Computed values

Compound; Case; Functional; Remark; Binding energy Eb of the carbon 1s level with respect to the vacuum level of the surface without adsorbates (calibrated to one measured line) [eV]
amorphous SiO2 with 4.1 OH per nm²; "C atom (in a molecule with no bond to the surface; bonded to 3 H and C; one of 2 alike) of intact adsorbed SiMe3(NEt2), coverage 0.69 per nm²"; r²SCAN ΔSCF on r²SCAN+rVV10 geometries; "its lab check passed, but had no case like this; one small patch, and a learned potential made the glass; the surface is metastable, as it has a lower form; at best metastable, as a reacted form is lower"; 290.72